Computed values

r2SCAN+U+rVV10 run on BaCrSn2F8 [P-1] finished: magnitude of the Cr quadrupole coupling constant = 11.6 MHz, frequency of the uppermost Cr NQR line = 6.38 MHz, V_zz(Sn) = -14.1 ×10²¹ V/m², EFG asymmetry (Sn) = 0.40
r2SCAN run on Ca2O4Zr [Pbam] finished: magnitude of the Zr quadrupole coupling constant = 46.1 MHz, frequency of the uppermost Zr NQR line = 12.6 MHz
r2SCAN+rVV10 run on Cu2MgSbSe4 [I-42m] finished: magnitude of the Mg quadrupole coupling constant = 2.29 MHz, frequency of the uppermost Mg NQR line = 0.686 MHz, V_zz(Sb) = 2.53 ×10²¹ V/m², EFG asymmetry (Sb) = 0.00, magnitude of the Sb quadrupole coupling constant = 33.3 MHz, frequency of the uppermost Sb NQR line = 9.98 MHz
r2SCAN run on AlGa2Zr [P4/mmm] finished: magnitude of the Al quadrupole coupling constant = 8.40 MHz, frequency of the uppermost Al NQR line = 2.52 MHz
r2SCAN run on EuO8P2Sr2 [R-3m] finished: magnitude of the Eu quadrupole coupling constant = 501 MHz, frequency of the uppermost Eu NQR line = 150 MHz, V_zz(P) = -0.92 ×10²¹ V/m², EFG asymmetry (P) = 0.00
r2SCAN run on F6GaInNa2 [R3] finished: magnitude of the Ga quadrupole coupling constant = 3.58 MHz, frequency of the uppermost Ga NQR line = 1.79 MHz
r2SCAN+rVV10 run on CuKSe2TeTi [Cmcm] finished: magnitude of the Cu quadrupole coupling constant = 8.27 MHz, frequency of the uppermost Cu NQR line = 4.66 MHz, V_zz(Ti) = 2.44 ×10²¹ V/m², EFG asymmetry (Ti) = 0.56, magnitude of the Ti quadrupole coupling constant = 14.6 MHz, frequency of the uppermost Ti NQR line = 3.02 MHz
r2SCAN run on Ni4Zn8Zr [I4/mmm] finished: magnitude of the Ni quadrupole coupling constant = 7.31 MHz, frequency of the uppermost Ni NQR line = 3.89 MHz
r2SCAN run on EuGeLi2S2Se2 [C2] finished: magnitude of the Eu quadrupole coupling constant = 64.0 MHz, frequency of the uppermost Eu NQR line = 18.2 MHz, V_zz(Ge) = 1.29 ×10²¹ V/m², EFG asymmetry (Ge) = 0.39, magnitude of the Ge quadrupole coupling constant = 6.10 MHz, frequency of the uppermost Ge NQR line = 1.00 MHz
r2SCAN run on Zr2Pd2Au [Cmcm] finished: magnitude of the Pd quadrupole coupling constant = 63.4 MHz, frequency of the uppermost Pd NQR line = 18.8 MHz
r2SCAN run on Ga9Sc2Ti [P4/mmm] finished: magnitude of the Ti quadrupole coupling constant = 5.77 MHz, frequency of the uppermost Ti NQR line = 1.24 MHz
r2SCAN+U run on KMn(HCO2)3 [C2/c] finished: magnitude of the Mn quadrupole coupling constant = 12.0 MHz, frequency of the uppermost Mn NQR line = 3.59 MHz
r2SCAN+rVV10 run on CaLaBr4 [C2/c] finished: magnitude of the La quadrupole coupling constant = 39.4 MHz, frequency of the uppermost La NQR line = 8.05 MHz
r2SCAN+rVV10 run on RbSe4SrTa [P21/m] finished: magnitude of the Sr quadrupole coupling constant = 27.9 MHz, frequency of the uppermost Sr NQR line = 4.58 MHz, V_zz(Ta) = -8.36 ×10²¹ V/m², EFG asymmetry (Ta) = 0.80, magnitude of the Ta quadrupole coupling constant = 641 MHz, frequency of the uppermost Ta NQR line = 128 MHz
r2SCAN run on Hf2NbOZr [P4/mmm] finished: magnitude of the Zr quadrupole coupling constant = 14.9 MHz, frequency of the uppermost Zr NQR line = 4.47 MHz, V_zz(Nb) = -1.47 ×10²¹ V/m², EFG asymmetry (Nb) = 0.00, magnitude of the Nb quadrupole coupling constant = 11.4 MHz, frequency of the uppermost Nb NQR line = 1.90 MHz
r2SCAN run on F6InLiNa2 [P21/c] finished: magnitude of the Li quadrupole coupling constant = 0.045 MHz, frequency of the uppermost Li NQR line = 0.023 MHz, V_zz(In) = 2.05 ×10²¹ V/m², EFG asymmetry (In) = 0.47, magnitude of the In quadrupole coupling constant = 38.3 MHz, frequency of the uppermost In NQR line = 6.27 MHz